Calculated properties

CH$_{3}$CHNH_ads on platinum (111) | r²SCAN+rVV10//rev-vdW-DF2 (remark: the same calculation in rev-vdW-DF2 missed its lab check) | adsorption energy (negative if bound): -1.85 eV | formation energy (against CH4(g), NH3(g) and H2(g)): 1.21 eV
N on O's site near the interface of amorphous HfO2 on amorphous InGaZn4O7, 2.9 Å into the amorphous InGaZn4O7 from interface 2, at a site bonded to 1 Ga + 3 Zn | hybrid DFT (HSE06) (remark: one site in one model; a metastable level; the glass itself may hold the carrier; includes a wider rearrangement of the stack; not converged with the cell's size; its depth differs with its charge; this method missed its lab check) | transition level above valence band of amorphous HfO2 (+1/0): 2.37 eV | transition level below conduction band of amorphous HfO2 (+1/0): 3.18 eV
sixfold-coordinated site on the α-AlF$_{3}$ (01$\bar{1}$2) surface, reaction Al* + 3 F* + 2 HCl(g) → Al vacancy + AlFCl2(g) + 2 HF(g) at a top Al atom (originally bonded to 6 F), 1.92 nm² cell | RPBE//r²SCAN+rVV10 (remark: r2SCAN+rVV10 missed its lab check on which materials etch) | overall reaction energy per atom removed: 3.72 eV
OH on Ir(211) with 1.6 hfac nm⁻² preadsorbed, 1.82 nm² cell, hfac: hexafluoroacetylacetonate | optB88-vdW//rev-vdW-DF2 (remark: the same calculation in rev-vdW-DF2 missed its lab check on clean surfaces; the clean surface's cell may differ in width) | change in adsorption energy from the clean surface (positive if weaker): 0.02 eV
RuAl(110) with 4.0 Cl per nm² on its terrace, etch step *RuCl3 + *Cl → RuCl4(g) (the Ru is an adatom, and takes Cl from the terrace), 1.00 nm² cell | r²SCAN+rVV10 (remark: not checked against measurements; a structure isn't fully relaxed; r2SCAN+rVV10's magnetism here may be an artefact; the open-shell product is less sure) | overall barrier (largest rise from any state to a later one, desorption included): 6.13 eV
(Mg, Mo)-codoped w-AlN with Mg on 6.25% and Mo on 2.08% of cation sites, stress-free, one quasi-random Al44Mg3MoN48 cell, lowest unconstrained path found for polarization reversal in 48 formula units | DFT (r2SCAN) (remark: not checked against measurements) | switching barrier: 73.4 meV per formula unit
cobalt (#225), freestanding [110]-oriented nanowire, 0.99 nm in diameter,, 18 atoms per repeat | DFT (PBEsol) (remark: a lower magnetic state may have been missed) | density of states at the Fermi level: 1.07 states/(eV atom)
gallium nitride, manganese–vacancy complex (Mn$_{\mathrm{Ga}}$–v$_{\mathrm{N}}$), charge -1, spin 2, about C1 symmetry, nucleus: Ga with 3 N at 1.95 to 1.98 Å, 2.83 Å from the atom with the most spin | hybrid DFT (HSE06) (remark: may be spin-contaminated) | quadrupole coupling eQVzz/h of ⁶⁹Ga: 20.0 MHz | field-gradient asymmetry η: 0.45 | net spin on the atom (in its Voronoi cell): -0.049 electrons | net s spin on the atom (in its PAW sphere): -0.014 electrons | net p spin on the atom (in its PAW sphere): -0.013 electrons | net d spin on the atom (in its PAW sphere): -0.003 electrons